Computed values

| Formula | Space group | Case | Method | Remark | Result |
|---|---|---|---|---|---|
| the gas-phase dissociation As(SH)3 → As(SH)2 + SH | - | - | CCSD(T)//ωB97X-D3(BJ) | not checked against measurements | 0 K bond dissociation energy 2.43 eV |
| clean Cu(100) | - | ordered monolayer of the alkyne C10H18 (R-C≡CH → RCC* + ½ H2, R = octyl), grafting density 3.94 molecules/nm², 1 per simulation cell | rev-vdW-DF2 | this kind of calculation missed its lab check; such tilts were far too large | θ_tilt of the chains (vs surface normal) 49 deg |
| free pair of neutral aluminum atoms | - | lowest electronic state found, classical scattering, repulsive part of the potential, vs. center-of-mass energy | scalar-relativistic Hartree-Fock | not checked against measurements | diffusion cross-section Q⁽¹⁾ at E = 100 eV 2.61 Å²; diffusion cross-section Q⁽¹⁾ at E = 300 eV 1.39 Å²; diffusion cross-section Q⁽¹⁾ at E = 1000 eV 0.611 Å²; diffusion cross-section Q⁽¹⁾ at E = 3000 eV 0.239 Å² |
| 3C-SiC | F-43m | I on C's site | DD-RSH-CAM | - | d_min(I–Si), q = +2 2.42 Å; off-center displacement of I (charge state +2) 0.03 Å; d_min(I–Si), q = +1 2.44 Å; off-center displacement of I (charge state +1) 0.03 Å |